DFT results

We ran HSE06 hybrid DFT on Y-doped wurtzite Al0.67Sc0.33N with Y on 16.7% of cation sites (cell and ions relaxed to zero stress, single Al24Sc16Y8N48 SQS cell) (remark: this method missed its lab check) and found that its calculated band gap (counting any defect levels) is 4.0 eV.
We ran HSE06 on r2SCAN+rVV10 geometries on anatase TiO2 with 1 Nd for Ti and 1 Ta for Ti in 8 formula units (lowest arrangement found, stress-free, space group P1) (remark: not checked against measurements; 4f levels left out) and found that its calculated band gap is 3.8 eV.
When tetragonal P42/nmc HfO2 with Si substituting 6.25% of the cations (on a (111) polar-phase template at +2% epitaxial strain, in its own energetically favored orientation, one Hf30Si2O64 quasirandom configuration) is calculated with r2SCAN meta-GGA (remark: not checked against measurements; the tetragonal cell is distorted, and is tetragonal only on average), the calculated band gap (counting any defect levels) is 5.0 eV.
When HfO2 in the tetragonal P42/nmc structure with Gd replacing 6.25% of the cations, charge-balanced by vacancies on 1.56% of the O sites (on a (001) polar-phase template at -3% epitaxial strain, in its own energetically favored orientation, one Hf30Gd2O63 quasirandom configuration) is calculated with HSE06 on r2SCAN+rVV10 geometries (remark: not checked against measurements; 4f levels left out), the calculated band gap (counting any defect levels) is 5.8 eV.